Calculated properties

Within r2SCAN+rVV10, wurtzite Al0.75Sc0.25N with compensating vacancies on 2.08% of the cation sites and compensating vacancies on 2.08% of the N sites (stress-free, one quasi-random Al35Sc12N47 cell, uniform polarization reversal through the layered hexagonal structure) is found to have a spontaneous polarization (half the charge switched along c) of 103.3 μC/cm², a mean travel of the anions relative to the cations of 0.980 Å and an effective charge of an anion over its travel of -3.02 e.

w-Al0.67Sc0.33N:Y with Y at 16.7% of cation sites (biaxially strained (+1%) (0001) film, single Al24Sc16Y8N48 SQS, coherent polarization reversal through the layered hexagonal phase) was studied in DFT-PBEsol, where its spontaneous polarization (half the charge switched along c) equals 76.2 μC/cm².